Computed values

monoclinic ordered Zr0.5Ti0.5O2 (space group C2), (001)-plane biaxial strain: -3% | r2SCAN | volume 12.7 Å^3/atom
Au2Si (space group Cmc21) | r2SCAN | formation energy from the elements 0.05 eV atom⁻¹
B11 AgTi | HISS (remark: without LO-TO splitting) | highest phonon wavenumber at q = 0 (without LO–TO splitting) 328 cm-1
trigonal Pt2HfO6 (space group P-31m) | r2SCAN | lattice parameter a 5.187 angstrom | cell length c 4.394 angstrom | crystallographic density D_x 10.78 g/cm3 | average nearest-neighbour interatomic distance 2.019 angstrom
MgCd3Te4 (space group Pmm2), +2.4% shear strain between [001] and [010] | PBEsol (remark: without LO-TO splitting) | highest phonon wavenumber at q = 0 (without LO–TO splitting) 251 cm-1
tetragonal Al2Se5 (space group I4/m), +1% (001) biaxial strain, out-of-plane dimension fixed | r2SCAN | average nearest-neighbour interatomic distance 2.455 angstrom | shortest Al nearest-neighbour distance 2.418 angstrom | maximum first-shell Al–neighbour separation r_max 2.418 angstrom
triclinic InAuTe2 (space group P1) | HSE06 | shear sound speed (polycrystalline) 1.120 km s⁻¹ | elastic Debye temperature θ_D 115.2 K
orthorhombic In5NP3As (space group Imm2) | r2SCAN | lowest optical phonon frequency at Γ (imaginary shown as negative) 46.75 cm-1